Computed values

Crystal, Space group, System, Method, Remark, Result
rhodium, Fm-3m, "Rh-vacancy-assisted migration of Rh-site vanadium, path: the lowest for long-range travel", RPBE, -, diffusion barrier 1.48 eV
CHCHC* on Co(0001), -, -, RPBE//rev-vdW-DF2, the same calculation in rev-vdW-DF2 missed its lab check, formation energy ΔE_f with respect to gaseous CH4 and H2 4.72 eV
RuCl4* on Ru(0001), -, -, r2SCAN+rVV10//rev-vdW-DF2, "the same calculation in rev-vdW-DF2 missed its lab check on binding energies; may be bound too weakly, as this method favours another spin", Gibbs free energy change on adsorption (harmonic) at 200 °C and 10 Pa -5.30 eV; Gibbs free energy change on adsorption (harmonic) at 300 °C and 10 Pa -5.01 eV; Gibbs free energy change on adsorption (harmonic) at 400 °C and 10 Pa -4.73 eV
ZrCp(NMe2)3 adsorbed on bare α-Al2O3(0001), -, "coverage 0.73 per nm², reacted: split into ZrC6H18N3 (on Al and O) and C5H5 (on Al), 5 Zr-C bonds opened", r2SCAN+rVV10, not checked against measurements; other products may be lower, E_ads for reactive adsorption from the gas phase (negative if exothermic) -5.58 eV
ordered Sc0.125Al0.875N, Cm, "point defect P_N, ordered alloy, Wyckoff position 2a, coordinated by 4 Al at an average distance of 1.94 Å", DFT-HSE06, the host's gap may be too narrow, trap level E_t − E_v (2+/+) 0.76 eV; trap depth E_c − E_t (2+/+) 4.61 eV; trap level E_t − E_v (+/0) 1.09 eV; trap depth E_c − E_t (+/0) 4.28 eV
pristine TiN(100), -, "WCl5 adsorbed on a full inhibitor layer of acetylacetone (enol) (bound by Hacac → C5H7O2* + ½ H2; 3.4 per nm²), lateral cell area: 1.78 nm²", transition-state theory on rev-vdW-DF2//r2SCAN+rVV10, "not checked against measurements; each molecule is taken to wait as the bound ion; the adsorbed precursor is ionized, so this holds only at about one per cell; with estimated vibrations", Arrhenius parameter E_a of molecular desorption at 400 °C 1.25 eV; log10 k_des (k_des in s⁻¹) for desorption of the intact molecule at 250 °C 4.8; log10 k_des (k_des in s⁻¹) for desorption of the intact molecule at 400 °C 7.6; log10 k_des (k_des in s⁻¹) for desorption of the intact molecule at 550 °C 9.3
TiCl4 adsorbed on bare GaP(110), -, "coverage 0.80 per nm², intact", r2SCAN+rVV10, this method missed its lab check, E_ad (negative values indicate attraction to the surface) -1.12 eV
interstitial Ru in amorphous La2Si2O7, -, averaged over the lowest-energy site in each cell, HSE06 on r2SCAN geometries, not checked against measurements; a learned potential made the glass, trap level E_t − E_v (4+/3+) 1.61 eV; trap level E_t − E_v (3+/2+) 2.31 eV; trap level E_t − E_v (2+/+) 3.33 eV; trap level E_t − E_v (+/0) 3.70 eV; trap level E_t − E_v (0/-) 4.43 eV
baddeleyite (zirconia), -, "Va_Zr–Va_O pair, charge -1, spin 1/2, on the O site with 3 Zr at a mean 2.09 Å, about C1 symmetry, nucleus: O with 2 Zr at 1.93 to 2.00 Å, 2.82 Å from the atom with the most spin", DD-PBE0 on HSE06 geometries, this charge is never the stable one, ¹⁷O isotropic hyperfine coupling constant -8.36 MHz; anisotropic ¹⁷O hyperfine coupling constant b (A∥ = a + 2b) -5.12 MHz; ¹⁷O C_Q 1.08 MHz; local spin population from Voronoi analysis 0.029 electrons
an extra Li atom in amorphous MgSiO3, -, "charge +1, mean over cells' lowest sites", DFT-r2SCAN, a learned potential made the glass, q_Bader(Li) 0.92 e; total spin moment M_tot 0 μB
otherwise H-covered Ge(001)-2×1, -, "reaction GeH3* → GeH* + H2(g) (elimination from an adsorbed fragment; the group's H leaves with one of its own H atoms) at the two atoms of one dimer (Ge-GeH3 and Ge-H), 2.56 nm² cell", HSE06-D3(BJ)//r2SCAN+rVV10, not checked against measurements; a higher saddle may lie on the way; the surface rearranged as it relaxed, energy barrier 1.78 eV; reverse reaction barrier relative to the adsorbed product state 0.49 eV
cadmium telluride, F-43m, "1/2⟨110⟩{001} edge dislocation, b = 1/2⟨110⟩, ξ ∥ ⟨110⟩, (001) glide plane, most favourable core geometry identified, periodic array of dipoles with cores spaced 23 Å", DFT-r2SCAN, "not checked against measurements; the cell has little or no gap, so it may not be converged; microscopy shows another core structure; the crystal between the cell's cores is strongly sheared", min. bond angle (Cd core) 81 deg; maximum bond angle at the Cd core 142 deg
B3 aluminum antimonide, -, point defect Cr_Al, r2SCAN+rVV10, -, "nearest-neighbour Cr–Sb distance, charge state +1 2.66 Å; displacement of Cr from the lattice site in charge state +1 0.12 Å; nearest-neighbour Cr–Sb distance, charge state 0 2.65 Å; displacement of Cr from the lattice site in charge state 0 0.05 Å; nearest-neighbour Cr–Sb distance, charge state -1 2.67 Å; displacement of Cr from the lattice site in charge state -1 0.01 Å"
"methylated amorphous SiO2 (a model of SiOCH), with 2.8 Si-CH3 and 1.4 OH per nm²", -, "thiophene adsorbed, 1.45 nm² cell", transition-state theory on ωB97M-V//r2SCAN+rVV10, not checked against measurements; one patch of a glass that a learned potential made; the slab may have a lower form, Arrhenius parameter E_a of molecular desorption at 250 °C 0.51 eV; log10 k_des (k_des in s⁻¹) for desorption of the intact molecule at 150 °C 9.7; log10 k_des (k_des in s⁻¹) for desorption of the intact molecule at 250 °C 10.9; log10 k_des (k_des in s⁻¹) for desorption of the intact molecule at 350 °C 11.7; log10 k_des (k_des in s⁻¹) for desorption of the intact molecule at 450 °C 12.2
Σ41 (910)[001] symmetric tilt grain boundary in bcc Nb, -, -, RPBE, not checked against measurements; may depend on the cell's size, work of separation 3.71 J m-2
β-silicon nitride, P63/m, "point defect Cd_Si, lowest-energy configuration for each charge state", DFT-HSE06, the supercell may bias an open shell's anisotropy; not checked against measurements, "strain derivative of the defect formation energy, dE_f/dε, for biaxial tension in the (001) plane, q = -1, E_F at the VBM -390 meV/%; strain derivative of the defect formation energy for uniaxial stress along [100] (tensile strain positive), charge state -1, E_F at the VBM, minimum over defect orientations -161 meV/%; maximum strain derivative of the defect formation energy over orientations, uniaxial tension along [100], charge state -1, Fermi level at the VBM -33 meV/%"